Calculated properties

| Formula | Space group | Method | K0 [GPa] |
|---|---|---|---|
| ordered Mg1.5Zn0.5Au3 | P2_1/m | DFT-r2SCAN | 106 |
| Zn3AuCa4 | Pmm2 | DFT-r2SCAN | 39 |
| PdTiTe2 | P-3m1 | r2SCAN+rVV10 | 91 |
| ordered FeGa0.2Al0.8 | Pmmm | DFT-r2SCAN | 138 |
| Dy2PbN | P63/mmc | DFT-r2SCAN | 98 |
| In7Ir2La | I4/mmm | DFT-r2SCAN | 83 |
| InNi7As2 | I4/mmm | DFT-r2SCAN | 171 |
| AgCuTi4 | P4/mmm | DFT-r2SCAN | 127 |
| TeSO5 | P-1 | DFT-r2SCAN | 40 |
| CuHg2AlSe4 | I-42m | r2SCAN+rVV10 | 62 |
| Cu3VSe4 | P-43m | DFT-PBEsol | 41 |
| Mg6PrSi2 | P4/mmm | DFT-r2SCAN | 55 |
| ZrAu3 | Pmmn | DFT-PBEsol | 171 |
| Ga8Cu3Lu3 | Immm | DFT-r2SCAN | 98 |
| ScZr4N4 | C2/m | DFT-r2SCAN | 207 |
| Ti3Tc2Cd | P4/mmm | DFT-r2SCAN | 151 |